Computed values

[DFT (LDA)] bilayer of H-WSTe (S-W-Te from the bottom) in AbA CbC stacking, stacking notation starts at the bottom, capitals mark anions (remark: not checked against measurements): absolute VBM position (referenced to the vacuum above) = -3.523 eV, E_C − E_vac,top = -3.293 eV
[PW6B95-D3(BJ)//ωB97X-D3(BJ)] ligand-exchange intermediate for Mo(CH2CHCH2)4(g) + BH3(g) → MoH(CH2CHCH2)3(g) + BH2CH2CHCH2(g), S = 0, new bonds formed and old bonds not yet broken (remark: not checked against measurements): enthalpy relative to the separated reactants at 298 K = -82.2 kJ mol⁻¹
[rev-vdW-DF2] α-Al2O3(0001) (hydroxylated, bridging OH: 15.3 nm⁻²), band of the bend of OH bonded to two Al (one mode per cell) at the reacting site before the step O-MoCl4* + H2O → O-MoCl3(OH)* + HCl (earlier: MoCl5 binds at O-H and loses Cl as HCl), 1.4 nm² surface cell (remark: such values missed their lab check in r2SCAN+rVV10): harmonic frequency = 859 cm^-1
[PBEsol on r²SCAN geometries] tetragonal Ti2CN (I41/amd, no. 141), vacancy-mediated migration of hafnium, atomically ordered alloy, impurity substituting for titanium and paired with a vacant titanium site (remark: the same calculation in r2SCAN missed its lab check; diffusion in real samples may be far faster): Q with thermal equilibrium vacancies (relative to bulk Ti) = 10.67 eV
[DFT-HSE06] triclinic Ge4SeS3 (P-1, no. 2), nitrogen substituting for sulfur (NS), ordered compound, not a random alloy, Wyckoff site 2i, 3 × Ge at d_avg = 2.44 Å (remark: may be too deep; a lower state may be missing; not checked against measurements): emission bandwidth at 300 K for electron capture by a center of charge 0 = 0.36 eV
[rev-vdW-DF2] Al(N(CH3)2)3I adsorbed on Al/Cu-terminated θ-CuAl2(101): d(Al_ads–Cu_surf), shortest = 2.60 Å, shortest Al(adsorbate)–Al(surface) bond length = 2.99 Å, d(N_ads–Al_surf), shortest = 1.97 Å, longest aluminum-nitrogen bond length in the adsorbate = 2.13 Å, longest carbon-nitrogen bond length in the adsorbate = 1.50 Å, aluminum–iodine bond length in the adsorbate = 2.69 Å
[DFT-r2SCAN] Ru (P63/mmc), ordered alloy with P on 1 of 16 Ru sites, neutral Ru15P cell of symmetry Pm, in tension along [0001], other stresses relaxed (remark: not checked against measurements; run without spin, though a magnetic state lies lower at the highest stress; the cell distorts with no load, and only one orientation of that was followed; earlier instabilities weren't tested; the pure host has one before its peak): ideal tensile strength (first maximum of the true stress) = 30.9 GPa, critical engineering strain ε_c at peak tensile stress = 10 %, Δσ_ideal/σ_ideal(pure host) = -32.0 %
[r²SCAN-D4//ωB97X-D3(BJ)] gas-phase proton-transfer reaction RhH(CO)4 + PH3 → Rh(PH2)(CO)4 + H2 (remark: the same calculation in ωB97M-V missed its lab check on transition metals' reaction enthalpies): molar reaction enthalpy Δ_rH at T = 298 K = -1.2 kJ mol⁻¹
[r²SCAN+rVV10] p(2×2) asymmetric-dimer phase of bare Si(100), band of the symmetric N-C stretch of CH3 bonded to N (mixed with the rock of CH3 bonded to N; Si-N stretch of N bonded to two C and Si; one mode per cell) at the reacting site after the step SiMe3(NMe2) → SiMe3* + NMe2*, 1.2 nm² surface cell (remark: not checked against measurements; the product may have lower forms): IR intensity per cell from the dynamic dipole normal to the surface = 27 km/mol
[optB88-vdW//rev-vdW-DF2] atomic Br on Br-precovered Mo(321) (7.2 Br/nm²), supercell area of 1.11 nm² (remark: the same calculation in rev-vdW-DF2 missed its lab check on clean surfaces): E_ads (negative if bound) = -3.30 eV, change in adsorbate binding energy from the clean surface (positive = weakened, negative = strengthened) = 0.94 eV
[DFT-HSE06] wurtzite aluminum nitride (P63mc, no. 186), pair made of a nitrogen vacancy and hafnium substituting for aluminum (VN–HfAl), charge +1, spin 1/2, about Cs symmetry, nucleus: Al with 3 N at 1.86 to 1.89 Å, 2.98 Å from the atom with the most spin (remark: the isotropic part lacks core polarization): ²⁷Al isotropic hyperfine coupling constant = -29.4 MHz, ²⁷Al dipolar hyperfine coupling b (A_∥ = a_iso + 2b) = -2.19 MHz
[RPBE//rev-vdW-DF2] RuCl2(CO)3* dissociation to RuCl(CO)3* + Cl* on the RuAl(110) surface exposing both Al and Ru (remark: this method puts whole depositions too far uphill): energy of reaction with all species adsorbed separately = -0.50 eV
[DFT-r2SCAN] cubic yttrium(III) oxide, bismuth substituting for yttrium (BiY), yttrium site having 6 oxygen neighbours, mean distance 2.28 Å, excess of spin-up over spin-down worth 0 μB at charge +2 and 1 μB at charge +1 (remark: one charge is never the lowest (negative U)): ΔQ (+2/+1) = 1.62 amu^½ Å, peak atomic displacement for the +2/+1 charge-state pair = 0.14 Å
[rev-vdW-DF2] atomic Cl on the Al-terminated γ-TiAl(110) surface, indices of the four-atom cell, 1.5 Cl atoms/nm², most stable site: vertical offset of Cl above the highest atoms of the clean substrate = 1.98 Å, shortest Cl–Al distance = 2.40 Å, QTAIM charge of Cl = -0.87 e
[B3LYP-D4/C-PCM] third transition state in the aqueous cleavage of the Si-O bond of Si(OH)3-OB(OH)3⁻ (a cluster model of borosilicate glass) by water (helped by NH3), 3 further explicit waters, etchant at 1 mol/L, associative path; at this point: Si-O breaks: Si–O distance to the leaving group = 2.276 Å, unsigned wavenumber of the imaginary mode = 131 cm^-1
[PBEsol ΔSCF on r²SCAN+rVV10 geometries] OH-terminated α-cristobalite SiO2(101) bearing 4.9 single Si–OH groups per square nanometer, O atom (in C12H29O4Zr; bonded to C and Zr; one of 3 alike) of reacted Zr(OiPr)4 (turned into C12H29O4Zr (with H from the slab, on O)), coverage 0.61 × 10¹⁴ cm⁻² (remark: its lab check passed, but had no case like this; other products may be lower): O 1s core-level binding energy (CLBE, from the surface's pre-adsorption vacuum level, aligned to one measured peak) = 535.93 eV, ΔBE(O 1s) vs. the substrate peak = -2.01 eV
[HISS] 4H-silicon carbide (P63mc, no. 186), pair made of titanium substituting for silicon and beryllium substituting for silicon (TiSi–BeSi), first defect on the hexagonal (h) and second on the cubic (k) Si site, net magnetic moment 1 μB when the charge is -1 and 0 μB when it is -2: ΔQ (-1/-2) = 1.32 amu^½ Å, peak atomic displacement for the -1/-2 charge-state pair = 0.28 Å
[harmonic transition-state theory on r²SCAN+rVV10//rev-vdW-DF2] surface reaction cyclo[C(CCH3)CHCHCHCH](ads) → cyclo[C(CCH2)CHCHCHCH](ads) + H(ads) on CoSi2(110) with mixed Co/Si termination (remark: the same calculation in rev-vdW-DF2 missed its lab check on barriers): log10 of the reverse reaction rate per site in s⁻¹ at unit coverages and 300 °C = 10.5
[DFT (LDA)] Pca2₁ ZrO2 with Mg on 6.25% and W on 6.25% of the cation sites, relaxed lattice parameters and positions (zero stress), one Zr28Mg2W2O64 SQS, no configurational averaging (remark: not checked against measurements): mean optical dielectric constant = 5.55
[r²SCAN+rVV10] wurtzite GaN with 16.7% Li and 16.7% Ta on the cation sublattice, fully relaxed, one Ga32Li8Ta8N48 SQS, uniform switching through the layered hexagonal (P6_3/mmc) structure: V‡ per cation site = 22.69 Å^3, c/a (TS) = 1.354, calculated VBM–CBM gap (at the transition state) = 0.35 eV
[DFT-r2SCAN] Cl on O's site in amorphous In-Ga oxide (In:Ga = 2:1), at an O site originally bonded to In at 2.08 Å, In at 2.14 Å, In at 2.15 Å, In at 2.40 Å (remark: a learned potential made the glass; not checked against measurements; one site in one model): Fermi level, counted upwards from the conduction band minimum, at which the ion takes two electrons and parts into a neutral O vacancy and a distant ion (charge +1) = 0.66 eV
[PBEsol (partly with r²SCAN force constants) + T-matrix and Boltzmann transport] bixbyite indium sesquioxide (Ia-3, no. 206), lithium substituting for indium (LiIn), C2-symmetric In site, q = +1, 1 unpaired electron(s), no free-carrier scattering, 1×10²⁰ cm⁻³ (remark: the same calculation in r2SCAN missed its lab check on dopants that give free carriers; leaves out scattering by the defect's spin or reorientation): ⟨τ_ph-def⁻¹⟩ at 0.5 THz (mass difference only) = 0.015 ns⁻¹, ⟨τ_ph-def⁻¹⟩ at 1 THz (mass difference only) = 0.21 ns⁻¹, ⟨τ_ph-def⁻¹⟩ at 1.5 THz (mass difference only) = 0.98 ns⁻¹, ⟨τ_ph-def⁻¹⟩ at 2 THz (mass difference only) = 2.8 ns⁻¹, ⟨τ_ph-def⁻¹⟩ at 3 THz (mass difference only) = 11 ns⁻¹, ⟨τ_ph-def⁻¹⟩ at 4 THz (mass difference only) = 35 ns⁻¹
[RPBE//r²SCAN+rVV10] bare GaN(10-10), reaction Si2Cl6 → SiCl3* + SiCl3* (dissociative adsorption; SiCl3 = trichlorosilyl), 0.99 nm² cell (remark: not checked against measurements): reaction energy ΔE_r with respect to the isolated reactants = -0.63 eV
[rev-vdW-DF2] reaction Ni(iPr-amd)2* → Ni(iPr-amd)* + iPr-amd* on Al/Ni-terminated NiAl(110) precovered with 21.9 Ni per nm², 1.64 nm² cell, iPr-amd: N,N'-diisopropylacetamidinate (remark: this method missed its lab check on clean surfaces' barriers; the barrier may be far too high, as the path may not begin at the reactant's lowest pose; the surface itself rearranges; the program warned about an electronic state; the clean surface was searched harder than the layer; it binds differently on the clean surface): TS energy shift, covered minus clean surface, gas-referenced = -2.03 eV